Simulation summary

Q: What does HSE06 ΔSCF on r2SCAN geometries give for an O atom (of a hydroxyl; neighbours Zn at 2.03 Å (which has 3 O), In at 2.26 Å (5 O), In at 2.27 Å (6 O); H at 0.987 Å; 0.99 Å from the defect) at an O vacancy holding two H (charge +2; as one H on metal and a hydroxyl; the missing O was bonded to 3 In and 1 Zn; nearest metals In at 1.8 Å, Zn at 2.0 Å, In at 2.4 Å, In at 2.6 Å and Ga at 3.5 Å) in amorphous InGaZnO4 (remark: a learned potential made the glass; includes a lasting rearrangement of the glass; without the cell's charged background, about 0.2 eV higher per unit of positive charge)?
A: The O 1s XPS binding energy shift vs. the mean over O atoms in the defect-free film is 1.97 eV.